{"formula": "NiAu4S3", "sg": "C2/m", "xc": "DFT (r2SCAN)", "enthalpy of formation [eV atom⁻¹]": -0.14}
{"formula": "Ag2OF", "sg": "Pbam", "xc": "DFT (r2SCAN)", "enthalpy of formation [eV atom⁻¹]": -0.65}
{"formula": "intermetallic Cr₆TcOs", "sg": "Pm3̄", "xc": "DFT (r2SCAN)", "enthalpy of formation [eV atom⁻¹]": 0.23}
{"formula": "nickel palladium antimonide (Ni₃Pd₁₁Sb₂)", "sg": "Pmmn", "xc": "DFT (r2SCAN)", "enthalpy of formation [eV atom⁻¹]": -0.19}
{"formula": "BiNbSbSe6", "sg": "P3m1", "xc": "r2SCAN+rVV10", "enthalpy of formation [eV atom⁻¹]": -0.38}
{"formula": "Ti2GeWN6", "sg": "Ibca", "xc": "DFT (r2SCAN)", "enthalpy of formation [eV atom⁻¹]": -0.77}
{"formula": "lithium chromium technetium oxide (LiCrTc₂O₆)", "sg": "R3", "xc": "r2SCAN+U", "enthalpy of formation [eV atom⁻¹]": -1.97}
{"formula": "CeTiGe2", "sg": "I41/amd", "xc": "DFT (r2SCAN)", "enthalpy of formation [eV atom⁻¹]": -0.70}
{"formula": "ZnNi2ZrO5", "sg": "P21/c", "xc": "r2SCAN+U", "enthalpy of formation [eV atom⁻¹]": -2.14}
{"formula": "PdGa2O5", "sg": "C2/c", "xc": "DFT (r2SCAN)", "enthalpy of formation [eV atom⁻¹]": -1.42}
{"formula": "SrIn2WTe6", "sg": "P-1", "xc": "DFT (r2SCAN)", "enthalpy of formation [eV atom⁻¹]": -0.63}
{"formula": "NiO₄Se₂Ta₂", "sg": "P2₁/c", "xc": "r2SCAN+rVV10", "enthalpy of formation [eV atom⁻¹]": -2.10}
{"formula": "yttrium nickel oxide (Y₂Ni₂O₅)", "sg": "I4/mmm", "xc": "r2SCAN+U", "enthalpy of formation [eV atom⁻¹]": -2.47}
{"formula": "CdHoMnO₆Sc", "sg": "R3", "xc": "r2SCAN+U", "enthalpy of formation [eV atom⁻¹]": -2.79}
{"formula": "intermetallic HfMo₂Mn", "sg": "R3̄m", "xc": "DFT (r2SCAN)", "enthalpy of formation [eV atom⁻¹]": -0.05}
{"formula": "iron aluminum antimonide (FeAlSb)", "sg": "P3m1", "xc": "r2SCAN+rVV10", "enthalpy of formation [eV atom⁻¹]": -0.13}
{"formula": "intermetallic Fe₃Pd₂Pt", "sg": "Cmmm", "xc": "DFT (r2SCAN)", "enthalpy of formation [eV atom⁻¹]": -0.20}
{"formula": "lanthanum gallium oxide (LaGaO₂)", "sg": "Pnma", "xc": "DFT (r2SCAN)", "enthalpy of formation [eV atom⁻¹]": -2.66}
{"formula": "B₂H₂O₅Sr", "sg": "P2₁", "xc": "r2SCAN+rVV10", "enthalpy of formation [eV atom⁻¹]": -2.38}
{"formula": "intermetallic NbPdZn₂", "sg": "P4mm", "xc": "DFT (r2SCAN)", "enthalpy of formation [eV atom⁻¹]": -0.34}
{"formula": "manganese platinum arsenide (Mn₅PtAs₂)", "sg": "P4̄m2", "xc": "r2SCAN+rVV10", "enthalpy of formation [eV atom⁻¹]": -0.43}
{"formula": "Al₂GeSb₂", "sg": "I4₁md", "xc": "r2SCAN+rVV10", "enthalpy of formation [eV atom⁻¹]": -0.12}
{"formula": "Ba₃La₄O₂₄SrV₈", "sg": "P4/mmm", "xc": "DFT (r2SCAN)", "enthalpy of formation [eV atom⁻¹]": -3.17}
{"formula": "tetragonal scheelite BiVO4", "sg": "I41/a", "xc": "r2SCAN+U+rVV10", "enthalpy of formation [eV atom⁻¹]": -2.05}
{"formula": "In3As5F12", "sg": "Cc", "xc": "r2SCAN+rVV10", "enthalpy of formation [eV atom⁻¹]": -2.02}
{"formula": "lutetium silver bromide (LuAg₃Br₆)", "sg": "P2/c", "case": "nonmagnetic calculation", "xc": "r2SCAN+rVV10", "enthalpy of formation [eV atom⁻¹]": -1.08}
{"formula": "CO₆Si₂", "sg": "Imma", "xc": "DFT (r2SCAN)", "enthalpy of formation [eV atom⁻¹]": -2.45}
{"formula": "half-Heusler MnPtSn", "sg": "F4̄3m", "xc": "DFT (r2SCAN)", "enthalpy of formation [eV atom⁻¹]": -0.55}
{"formula": "copper zinc iron oxide (Cu₃ZnFe₈O₁₆)", "sg": "P1", "xc": "r2SCAN+U", "enthalpy of formation [eV atom⁻¹]": -1.49}
{"formula": "yttrium hafnium nitride (YHf₃N₅)", "sg": "P6₃/mmc", "xc": "DFT (r2SCAN)", "enthalpy of formation [eV atom⁻¹]": -1.80}
{"formula": "STe₂Y₂", "sg": "R3̄m", "xc": "r2SCAN+rVV10", "enthalpy of formation [eV atom⁻¹]": -1.79}
{"formula": "CrO2", "sg": "Pmmn", "xc": "r2SCAN+rVV10", "enthalpy of formation [eV atom⁻¹]": -2.07, "experiment": "CrO2 (P42/mnm): formation enthalpy = -598 kJ/mol (298 K)"}